Simulation summary

According to r2SCAN molecular dynamics, a knocked-on magnesium atom in MgO in Fm-3m, cubic (PKA bonded to 6 O, 184-atom supercell, 0 K, recoil along [-0.03 0.87 1], 41° from the direction to a bonded neighbor, impact parameter 0.2 Å relative to the Mg atom 3.0 Å ahead) (remark: this method missed its lab check in oxides; may depend on the cell's size, as an interstitial ended nearer an image of its vacancy) has a displacement threshold Td for residual damage of any type of 37.4 eV and a displacement threshold Td for generating any Frenkel pair of 37.4 eV.